{"formula": "6-cation-layer rutile (P42/mnm) TiO2(110) slab in vacuum", "case": "2×1, no adsorbates, 2 Gd_Ti + 1 V_O / 38 Å², dopants in the outermost cation layer", "xc": "LDA on r2SCAN+rVV10 geometries", "remark": "not checked against measurements; includes a lasting rearrangement of the host", "solution energy (taking up bixbyite Gd2O3 and giving off rutile TiO2) [eV per Gd]": 0.234, "ΔE_vac(doped) − ΔE_vac(undoped) with ΔE_vac taken as dopant-side face minus far face [eV]": -0.47}
{"formula": "aqueous reaction between the OH⁻ anion and SiH2(OH)-H that breaks the Si–H bond", "case": "3 additional explicit H₂O, etchant at 1 mol L⁻¹, alternative pathway (associative) rather than the lowest found", "xc": "PBE0-D3(BJ)/SMD//B3LYP-D4", "remark": "this method missed its lab check", "Gibbs free energy of activation ΔG‡ at 25 °C for the greatest climb from the reactants or any previously reached minimum [kJ/mol]": 58.7}
{"formula": "InN (P63mc) with C on 2.78% of the In sites (8.9×10²⁰ cm⁻³)", "case": "periodic array of neutral dopants, at the undoped r2SCAN lattice, site symmetry m, no spin-orbit coupling", "xc": "TASK on r2SCAN geometries", "remark": "the same calculation in HSE06 missed its lab check", "c-axis optical effective mass of the undoped host at the same electron density in the rigid-band approximation [m₀]": 0.367, "Drude effective mass transverse to the c axis of the dopant-free host with the same number of electrons in rigid bands [m₀]": 0.403}
{"formula": "amorphous Ga-Zn mixed oxide with a molar Ga-to-Zn ratio of 2:1", "case": "Ga atom (bonded to 4 O at 1.83 to 1.90 Å), quenched, defect-free, sample ID 3", "xc": "HSE06 on r2SCAN geometries", "remark": "such values missed their lab check; a learned potential made the glass", "⁷¹Ga quadrupolar coupling constant C_Q [MHz]": -12.7}
{"formula": "gallium nitride (GaN)", "sg": "P63mc", "case": "Ga-site Fe at a full basal ⟨a⟩ screw dislocation, Burgers vector 1/3⟨11-20⟩, line along ⟨11-20⟩, core structure: shuffle set, in the middle of a six-membered ring, one defect per 12.7 Å of line", "xc": "HSE06 on r2SCAN geometries", "remark": "the same calculation in r2SCAN missed its lab check in Si", "dislocation binding energy of the defect with charge 0, positive if attractive [eV]": 0.40, "dislocation binding energy of the defect with charge +1, positive if attractive [eV]": 0.87}
{"formula": "aq. ClO⁻ oxidation of SiH(SiH3)(OH)-SiH3 (Si-Si bond, Si cluster model)", "case": "3 additional explicit water molecules, 1 M etchant, single-step oxidation", "xc": "ωB97M-V/SMD//B3LYP-D4", "remark": "this method missed its lab check; only the oxidant's O transfer was searched, and its Cl transfer may be much faster", "ΔE‡_elec(gas) contribution to ΔG‡ (25 °C) [kJ/mol]": -96.3, "implicit-solvent correction to the activation free energy at 25 °C [kJ/mol]": 66.1, "zero-point energy contribution to the Gibbs free energy of activation at 25 °C [kJ/mol]": 10.9, "ΔH‡_thermal (25 °C, excl. ZPE) [kJ/mol]": -2.0, "contribution of the entropy of activation to ΔG‡ at 25 °C (−TΔS‡) [kJ/mol]": 58.5}
{"formula": "amorphous In-Ga-Zn-O (In:Ga:Zn = 5:1:3)", "case": "O atom (bonded to 2 In and 1 Zn; 2.91 Å from the defect) at an O vacancy holding two H (charge 0; as two H on metals; the missing O was bonded to 2 In, 1 Ga and 1 Zn; nearest metals Zn at 2.1 Å, Ga at 2.1 Å, In at 2.2 Å, In at 2.3 Å and In at 3.4 Å)", "xc": "HSE06 on r2SCAN geometries", "remark": "such values missed their lab check; a learned potential made the glass", "¹⁷O QCC (C_Q) [MHz]": 5.19}
{"formula": "glassy InGaZnO4", "case": "reaction In-O + NH3 → In-NH2 + H-O of one molecule with one In-O bond, for the bond that gave the lowest TS in the search", "xc": "rev-vdW-DF2 on r2SCAN+rVV10 geometries", "remark": "barely checked against measurements; a learned potential made the glass; probably about 0.2 eV too low, to judge by coupled cluster on molecules; the search is unsure in glasses with a metal; includes the molecule's move from another atom, where it may react more easily", "activation energy relative to the molecule's lowest-energy state next to the bond [eV]": 0.53}